First-principles data

At the GAM level, the (110) surface of LiBaGaP2 (C2/m) (7.6 Å film) shows an ionization potential of 4.03 eV.

At the DFT (LDA) level, Si3Ge2Sn (I-4m2) shows an energy of formation of 0.07 eV per atom.

At the HISS level, the (11-20) surface of Be2Zr (P6/mmm) (9.5 Å film) shows a density of states within about 0.2 eV of the Fermi level of 0.695 states/eV per atom.

At the LDA (VWN) level, a nanosheet of rhombohedral PbAt₂ (R3̄m, no. 166) (3 layers) shows a computed band gap of 1.60 eV.

At the DFT (r2SCAN) level, tetragonal Sc₂K₂As₂O (I4/mmm, no. 139) shows a lattice constant a of 4.360 Å and a lattice constant c of 16.94 Å.

At the TM level, a (100)-oriented tetragonal GaBaSbF surface (P4/nmm, no. 129) (7.2 Å film) (remark: doubtful) shows a work function of 3.01 eV.

According to r²SCAN+rVV10, cubic Fe₁₆ReCo₁₅ (Fm3̄m, no. 225) has a density of states within about 0.4 eV of the Fermi level of 0.472 states/eV per atom, a spin polarisation near the Fermi level of -37.10 % and a largest spin moment on one atom of 3.120 μB.

According to hybrid DFT (HSE06), a (010)-oriented monoclinic LuRb₃F₆ surface (C2/m, no. 12) (9.9 Å film) has an electron affinity of 1.66 eV.

At the MS-PBEl level, tetragonal WNb₂Si₂ (P4/mbm, no. 127) shows a computed band gap of 0.00 eV.

According to DFT (LDA), a germanium atom occupying an indium lattice site (6-fold site) in orthorhombic BiIn₂Se₄ (Imma, no. 74) (1 in 8) (remark: doubtful: it includes the strain energy of another functional's geometry) has a substitution energy of 0.61 eV.

At the TASK level, orthorhombic Sr₃GeSe₄ (Pmn2₁, no. 31) shows a computed widest gap near the Fermi level of 2.920 eV and a computed gap between filled and empty levels of 2.920 eV.

According to MACE-MPA-0 (machine-learned potential), a neutral tantalum vacancy defect in tetragonal GaPd₉Ta₂ (P4/mmm, no. 123) (24-atom cell, from the pure elements) has a defect formation energy of 1.72 eV.

At the hybrid DFT (HSE06) level, tetragonal ZnBeSi₂As₄ (I4̄, no. 82) shows a volume of 20.2 Å³ per atom.

At the DFT (r2SCAN) level, monoclinic Sr₅N₂Se₂ (C2/m, no. 12) shows a volume of 26.6 Å³ per atom.

According to hybrid DFT (HSE06), the neutral magnesium self-interstitial in tetragonal HgCdMg₂Te₄ (I4̄, no. 82) (32-atom cell) has a computed widest gap near the Fermi level of 1.144 eV and a computed gap between filled and empty levels of 1.144 eV.

At the mBEEF level, rhombohedral MoSc₂MgO₆ (R3, no. 146) shows a computed widest gap near the Fermi level of 2.415 eV and a computed gap between filled and empty levels of 0.386 eV.

According to DFT (r2SCAN), AlZn5SeTe5 (P1) (far pair) has a shortest distance between the two Al atoms of 7.341 Å.

At the rMS-RPBEl level, hexagonal Bi₃Sc₅S (P6₃/mcm, no. 193) shows an energy of formation of -0.97 eV per atom.

According to MS-PBEl, a bismuth atom occupying a platinum lattice site in Cu3Au-type Pt₃Ti (1 in 24) has a substitution energy of 4.03 eV.

According to SevenNet-0 (machine-learned potential), a cadmium atom occupying an aluminum lattice site (7-fold site) in rhombohedral Al₇Ag₂Y₂Sr (R3̄m, no. 166) (1 in 28) has a substitution energy of 0.33 eV.

At the rMS-RPBEl level, a neutral scandium antisite on the iridium site in cubic InNiIrSc (F4̄3m, no. 216) (32-atom cell) shows a density of states within about 0.4 eV of the Fermi level of 0.616 states/eV per atom.

According to hybrid DFT (HSE06), Mg7PbGe4 (Imm2) (middle pair) (remark: doubtful) has a density of states within about 0.4 eV of the Fermi level of 0.224 states/eV per atom.

According to hybrid DFT (HSE06), a (100)-oriented orthorhombic ZnMgSe₂ surface (Pmn2₁, no. 31) (4.1 Å film) has a surface energy of 0.34 J/m².

At the DFT (LDA) level, a (001)-oriented monoclinic Bi₂CaO₄ surface (C2/m, no. 12) (6.1 Å film) (remark: doubtful: it includes the strain energy of another functional's geometry) shows a surface energy of 0.36 J/m².

At the r²SCAN0 level, wurtzite GaN (P63mc) shows a computed widest gap near the Fermi level of 4.160 eV and a computed gap between filled and empty levels of 4.160 eV. When GaN (P63mc) is measured, the band gap is 3.4 eV (wurtzite, at Γ).

At the DFT (LDA) level, cubic GaInHf₆N (F4̄3m, no. 216) shows a density of states within about 0.4 eV of the Fermi level of 0.771 states/eV per atom.

At the HISS level, a nanosheet of monoclinic PtSn₄S₃Se₇ (Cm, no. 8) (2 layers) (remark: doubtful) shows an ionization potential of 6.85 eV.

At the DFT-PBEsol level, monoclinic Li₂TeS₃ (P2₁/c, no. 14) shows an energy of formation of -0.72 eV per atom.

At the DFT-PBEsol level, a nanosheet of monoclinic ZrHf₂S₄Se₂ (Cm, no. 8) (1 layer) (remark: doubtful: it includes the strain energy of another functional's geometry) shows an energy of formation of -1.50 eV per atom.

At the mBEEF level, a manganese atom occupying a titanium lattice site in 1T-titanium(IV) selenide (1 in 9) shows a density of states within about 0.4 eV of the Fermi level of 0.283 states/eV per atom, a spin polarisation near the Fermi level of 14.74 %, a net spin moment of the cell of 3.065 μB and a largest spin moment on one atom of 3.337 μB.

According to DFT-PBEsol, orthorhombic Al₃Ga₂As₃Sb₂ (Imm2, no. 44) has a bulk modulus of 62 GPa.

According to DFT-PBEsol, orthorhombic PdCaO₃ (Cmcm, no. 63) has a hole mass (harmonic mean over directions) of 2.123 m_e.